Simulation summary

tetragonal GaNb₅As₂ in No. 140 was studied in DFT (r2SCAN), where its ρλ along the worst axis equals 22.4 ×10⁻¹⁶ Ω m².

hexagonal PtZr₆Sb₂ in No. 189 was studied in DFT (r2SCAN), where its ρλ along the worst axis equals 53.2 ×10⁻¹⁶ Ω m².

Within DFT (r2SCAN), orthorhombic Ga₅Co₆Mg in No. 71 is found to have a ρλ along the worst axis of 21.8 ×10⁻¹⁶ Ω m².

Within DFT (r2SCAN), tetragonal SnGaS₂ in No. 140 is found to have a ρλ along the worst axis of 45.5 ×10⁻¹⁶ Ω m².

Within DFT (r2SCAN), Sr3In2Al in Pnma is found to have a ρλ along the worst axis of 122 ×10⁻¹⁶ Ω m².

trigonal Sc₂BiBa₃O₉ in No. 164 was studied in DFT (r2SCAN), where its ρλ along the worst axis equals 96.3 ×10⁻¹⁶ Ω m² and its charge-current spin polarization P_j equals -100 %.

Within DFT (r2SCAN), Ti12InSn3 in Pmmm is found to have a ρλ along the worst axis of 25.6 ×10⁻¹⁶ Ω m² and a charge-current spin polarization P_j of 37 %.

tetragonal NiYBN in No. 129 was studied in DFT (r2SCAN), where its ρλ along the worst axis equals 14.1 ×10⁻¹⁶ Ω m².